First-principles data

| Crystal | Symmetry | Case | Theory | Remark | Result | experiment |
|---|---|---|---|---|---|---|
| sodium manganese trichloride | #148 | (0001) surface, 12.3 Å thick layer | DFT-PBEsol | - | ionization energy 6.29 eV | - |
| RhPd | P3m1 | (11-20) surface, 5.4 Å film | DFT-HSE06 | - | calculated band gap 0.00 eV | - |
| Hg3SeTe2 | I-4m2 | (100) surface, 6.8 Å film | DFT-PBEsol | - | surface energy 0.20 J/m2 | - |
| Pb5Zn5Se8Te2 | P1 | As substituting for Se (site 8 of 8), 1 in 16 | PET-OMat-S (machine-learned potential) | - | substitution energy 1.39 eV | - |
| AuInSn | #216 | neutral antisite In on the Au sublattice, 24-atom host supercell, chemical potentials taken from the elemental phases | DFT-r2SCAN | - | defect formation energy 1.13 eV | - |
| Ti₂CrCN₂ | #107 | neutral vacancy on the Cr sublattice, 30-atom host supercell, chemical potentials taken from the elemental phases | MACE-MPA-0 (machine-learned potential) | not the ground state | defect formation energy 1.82 eV | - |
| ordered Sr₀.₂₅Ca₀.₇₅Zn₂ | #8 | neutral vacancy on the Zn sublattice (site 2 of 4), 36-atom host supercell, chemical potentials taken from the elemental phases | DFT-r2SCAN | - | defect formation energy 1.23 eV | - |
| Cu₂MnSiSe₄ | #121 | neutral interstitial Li atom, 32-atom host supercell, chemical potentials taken from the elemental phases | DFT-r2SCAN | - | defect formation energy -0.01 eV | - |
| CoNi₂Ga₆ | #164 | (10-10) surface, 13.8 Å thick layer | DFT-PBEsol | - | density of states within about 0.2 eV of the Fermi level 0.555 states/eV per atom | - |
| MgAu₅Ag₂ | #12 | neutral vacancy on the Mg sublattice, 32-atom simulation cell | DFT-r2SCAN | - | density of states within about 0.4 eV of the Fermi level 0.283 states/eV per atom | - |
| silicon carbide | #160 | two-dimensional (2D) nanosheet, 3-layer | DFT-HSE06 | - | calculated band gap 2.41 eV | bulk SiC (3C): band gap = 2.3 eV (indirect; same value listed for 0 K and room temperature) |
| LaOAt | #129 | - | rev-vdW-DF2 | - | volume 27.6 Å³/atom | - |
| AuAl | #193 | (0001) surface, 4.8 Å thick layer | optB88-vdW | doubtful | work function 4.80 eV | - |
| Pt2AgGa | P4/mmm | Ge substituting for Ga, 1 in 8 | SOGGA | - | density of states within about 0.4 eV of the Fermi level 0.263 states/eV per atom | - |
| Sc₈FeCu₂ | #12 | (110) surface, 4.5 Å thick layer | DFT (LDA) | doubtful: it includes the strain energy of another functional's geometry | surface energy 1.38 J/m2 | - |
| ScTi₂Ir₉ | #123 | neutral antisite Ti on the Sc sublattice, 48-atom host supercell, chemical potentials taken from the elemental phases | r2SCAN+rVV10 | - | defect formation energy -0.53 eV | - |